Computed values

Crystal, Space group, Case, measured, Method, Remark, Result
Ge2SbGaTe5, P3m1, -, -, MS2, -, density of states within about 0.2 eV of the Fermi level 0.280 states/eV per atom
monoclinic silver chromium tungsten sulfide AgCrWS4, P2/m, -, -, GGA-PBE, -, density of states within about 0.2 eV of the Fermi level 0.308 states/eV per atom; spin polarisation near the Fermi level -40.65 %; largest spin moment on one atom 2.248 μB
monoclinic cobalt nickel platinum silicide Co2Ni2PtSi3, Pm, -, -, revPBE, -, density of states within about 0.2 eV of the Fermi level 0.672 states/eV per atom; spin polarisation near the Fermi level -17.58 %; largest spin moment on one atom 0.872 μB
hexagonal Ir-Cu-Al compound IrCuAl6, P-6m2, 7.5 GPa, -, revTPSS, -, density of states within about 0.2 eV of the Fermi level 0.313 states/eV per atom
tetragonal strontium zirconium copper silicide SrZrCu4Si4, P4mm, -, -, r2SCAN meta-GGA, -, density of states within about 0.2 eV of the Fermi level 0.287 states/eV per atom
tetragonal tantalum vanadium selenide TaVSe5, I4mm, 1.5 GPa, -, GGA-PBE, -, density of states within about 0.2 eV of the Fermi level 0.641 states/eV per atom; spin polarisation near the Fermi level 11.75 %; largest spin moment on one atom 0.364 μB
tetragonal ordered Hf0.2Ti0.8N, I4/m, -, -, WC, -, density of states within about 0.2 eV of the Fermi level 0.444 states/eV per atom
WVS2Se2, P-6m2, on the lattice of WMoS2Se2, -, PBE+D3(BJ), -, density of states within about 0.2 eV of the Fermi level 0.241 states/eV per atom; spin polarisation near the Fermi level -4.59 %; largest spin moment on one atom 0.782 μB
rhombohedral ordered CdSe0.5Te0.5, R-3m, -, -, r2SCAN meta-GGA, -, density of states within about 0.2 eV of the Fermi level 0.229 states/eV per atom; mean Fermi velocity 4.199 10⁵ m/s
cubic Pd-Au-Bi compound Pd2AuBi, Fm-3m, -, -, GGA-PBEsol, -, density of states within about 0.2 eV of the Fermi level 0.370 states/eV per atom; mean Fermi velocity 7.797 10⁵ m/s; shear modulus (Hill average) 25.98 GPa; Young's modulus (Hill average) 73.58 GPa; elastic constant C11 159.2 GPa; elastic constant C12 139.6 GPa
monoclinic Ni2Pd2SiGe3, Pm, "(001)-plane biaxial strain: +3%, cell clamped out of plane", -, GGA-PBEsol, -, "density of states within about 0.2 eV of the Fermi level 0.332 states/eV per atom; energy relative to the unstrained cell 25.00 meV/atom; mean in-plane stress, positive in tension 8.861 GPa"
monoclinic Au-Cu compound Au7Cu, C2/m, "(100)-plane biaxial strain: +3%, cell clamped out of plane", -, DFT-LDA, "doubtful: the k-mesh, or the interpolation on it, may be too coarse", density of states within about 0.2 eV of the Fermi level 0.260 states/eV per atom
cubic Fe-Co compound FeCo, Pm-3m, in the unit cell of BeCo, "unstrained Fe0.5Co0.5 (alloy): ordered moment = 2.9 μB (for Fe, neutron diffraction)", r2SCAN meta-GGA, -, density of states within about 0.2 eV of the Fermi level 0.446 states/eV per atom; mean Fermi velocity 4.975 10⁵ m/s; spin polarisation near the Fermi level -56.90 %; largest spin moment on one atom 2.832 μB
TaWTe8, P422, -, -, r2SCAN meta-GGA, -, density of states within about 0.2 eV of the Fermi level 0.301 states/eV per atom
cubic lead titanium tantalum oxide Pb2TiTaO6, Fm-3m, 4 GPa, -, revPBE, -, density of states within about 0.2 eV of the Fermi level 0.294 states/eV per atom
hexagonal Ir-Co compound IrCo3, P-6m2, "(0001)-plane biaxial strain: +2%, cell clamped out of plane", -, GGA-PBE, -, density of states within about 0.2 eV of the Fermi level 1.222 states/eV per atom; mean Fermi velocity 2.644 10⁵ m/s; spin polarisation near the Fermi level -11.18 %; largest spin moment on one atom 1.774 μB